First-principles data

According to r2SCAN, MgPtZn4 (space group F-43m) has an imaginary part of the dielectric constant due to interband transitions at 3 eV of 29 and an imaginary part of the dielectric constant due to interband transitions at 5 eV of 7.0.

According to r2SCAN, Au4BaGe12 (space group Im-3) has a small-sphere absorption in water over the 400–700 nm range of 10 μm²/μm³ and a small-sphere absorption in water over the 700–1350 nm range of 3.4 μm²/μm³.

According to r2SCAN, lautite (AsCuS) has a Cu 3d PDOS per atom integrated over occupied states of 9.7, a band center ε_3d − E_F of occupied Cu states of -2.90 eV, an As 4s PDOS per atom integrated over occupied states of 1.7, a band center ε_4s − E_F of occupied As states of -12.06 eV, an As 4p PDOS per atom integrated over occupied states of 3.2 and a S 3p PDOS per atom integrated over occupied states of 4.7.

According to r2SCAN, NiRuRhPt (space group I-4m2) has an avg. Bader charge (Ni) of 0.25 e, an avg. Bader charge (Ru) of 0.26 e, an avg. Bader charge (Rh) of -0.04 e and an avg. Bader charge (Pt) of -0.47 e.

According to r2SCAN+rVV10, ErHo2Rb3Te6 (space group C2/m) (remark: 4f levels left out) has an energy above the ground-state hull of 0.0 meV atom⁻¹ and a theoretical density of 5.81 g/cm3.

At the r2SCAN level, AlCuGeS4 (space group I-4) shows a principal EFG component V_zz at the Cu site of 2.11 ×10²¹ V/m², an asymmetry parameter of the electric field gradient at Cu of 0.00, a Cu quadrupolar coupling magnitude of 11.2 MHz, a max. NQR freq. (Cu) of 5.61 MHz, a principal EFG component V_zz at the Al site of -0.082 ×10²¹ V/m² and an asymmetry parameter of the electric field gradient at Al of 0.00.

According to r2SCAN, AgBa2BiO6 (space group Fm-3m) has a Drude plasma frequency of 3.12 eV, an RMS Fermi velocity of 4.82 ×10⁵ m/s and a ρλ of 27.3 ×10⁻¹⁶ Ω m².

According to r2SCAN, Cr5Rh (space group Cmmm) has a total magnetic moment per atom of 0.53 Bohr magnetons per atom.